First-principles data

[r2SCAN meta-GGA] hydroxylated m-HfO₂(001), 7.6 OH nm⁻² in bridging sites, recoil ejection of H from the surface, primary knock-on atom H in the topmost position, 1 H–O bond to the slab, directed along the normal toward vacuum, 1.06 nm² cell, 0 K (remark: not checked against measurements): rigid dissociation energy for loss of neutral H (no atoms relaxed) = 5.12 eV